First-principles data

Crystal	Space group	Method	Result
orthorhombic RbAgPu₂S₄	Cmcm	r2SCAN+rVV10	mean Bader basin volume V_Bader of Rb 26.0 Å³; mean Bader basin volume V_Bader of Ag 19.3 Å³; mean Bader basin volume V_Bader of Pu 20.8 Å³; mean Bader basin volume V_Bader of S 29.0 Å³
C4H17B11	P21/m	r2SCAN+rVV10	mean Bader basin volume V_Bader of C 9.6 Å³; mean Bader basin volume V_Bader of H 9.5 Å³; mean Bader basin volume V_Bader of B 6.1 Å³
tetragonal Y₅In₂Bi	I4/mcm	r2SCAN meta-GGA	mean Bader basin volume V_Bader of Y 21.0 Å³; mean Bader basin volume V_Bader of In 39.3 Å³; mean Bader basin volume V_Bader of Bi 46.9 Å³
orthorhombic Co₄GeB	Pnma	r2SCAN meta-GGA	mean Bader basin volume V_Bader of Co 10.3 Å³; mean Bader basin volume V_Bader of Ge 13.1 Å³; mean Bader basin volume V_Bader of B 7.4 Å³
monoclinic TiTaMo	C2/m	r2SCAN meta-GGA	mean Bader basin volume V_Bader of Ti 11.0 Å³; mean Bader basin volume V_Bader of Ta 19.0 Å³; mean Bader basin volume V_Bader of Mo 20.2 Å³
rhombohedral MgHPO₃·6H₂O	R3	r2SCAN+rVV10	mean Bader basin volume V_Bader of Mg 4.7 Å³; mean Bader basin volume V_Bader of H 2.3 Å³; mean Bader basin volume V_Bader of P 3.9 Å³; mean Bader basin volume V_Bader of O 17.8 Å³
orthorhombic Ba₂MgSnSe₅	Cmc2₁	r2SCAN+rVV10	mean Bader basin volume V_Bader of Ba 26.8 Å³; mean Bader basin volume V_Bader of Mg 6.8 Å³; mean Bader basin volume V_Bader of Sn 20.7 Å³; mean Bader basin volume V_Bader of Se 36.4 Å³
orthorhombic ScNi₅Al₇	Imm2	r2SCAN meta-GGA	mean Bader basin volume V_Bader of Sc 11.2 Å³; mean Bader basin volume V_Bader of Ni 19.6 Å³; mean Bader basin volume V_Bader of Al 9.3 Å³